{"compound": "CoPtCu2", "space_group": "P4mm", "system": "(110) surface, 7.5 Å film", "method": "PBEsol", "mean nearest-neighbour distance [angstrom]": 2.443, "geometric slab thickness excluding atomic radii [angstrom]": 5.726, "shortest interatomic distance [angstrom]": 2.404}